Calculated properties

| crystal | space group | case | functional | remark | result |
|---|---|---|---|---|---|
| alpha-Al2O3 | R-3c | N on O's site, charge 0, spin 1/2, about C2 symmetry, nucleus: O with 4 Al at 1.86 to 1.97 Å, 2.87 Å from the atom with the most spin, mean of 2 alike | PBEsol on HSE06 geometries | - | ¹⁷O hyperfine coupling (Axx + Ayy + Azz)/3 -2.17 MHz; anisotropic part b of the ¹⁷O hyperfine interaction (A∥ = a_iso + 2b) -2.89 MHz; ¹⁷O quadrupolar coupling constant CQ 2.24 MHz; N↑ − N↓ in the atom's Voronoi cell 0.016 electrons |
| zinc-blende SiC | - | Ba_Si | hybrid DFT (HSE06) | - | (2+/+) thermodynamic transition level above the valence band edge 0.79 eV; (2+/+) thermodynamic transition level below the conduction band edge 1.44 eV; (+/0) thermodynamic transition level above the valence band edge 1.25 eV; (+/0) thermodynamic transition level below the conduction band edge 0.98 eV; (0/−) thermodynamic transition level above the valence band edge 1.77 eV; (0/−) thermodynamic transition level below the conduction band edge 0.46 eV |
| Ni2Al3 | P-3m1 | (01-11) surface, outer planes as cut: Al/Ni/Al/Ni at depths of 0.0/0.4/0.9/1.4 Å, axes: 4.0 × 4.0 × 4.9 Å | r2SCAN+rVV10//rev-vdW-DF2 | not checked against measurements | workfunction 4.45 eV |
| fcc Ir | Fm-3m | Si migration by the vacancy mechanism, path: the lowest for long-range travel, on Ir's site, paired with a vacancy of Ir | RPBE | the same calculation in PBEsol missed its lab check | migration volume (positive if pressure raises the barrier) 3.0 Å^3; dE_m/dε for in-plane biaxial strain, (111) plane (ε > 0 in tension, min. over orientations) -149 meV/%; rate of change of the diffusion barrier with equibiaxial tensile strain in the (111) plane, highest value over orientations -12 meV/%; minimum strain derivative of the migration barrier over orientations, uniaxial stress along [100] (tensile strain positive) -99 meV/%; upper limit over orientations of the slope of hopping barrier versus tensile strain, uniaxial loading along [100] 7 meV/% |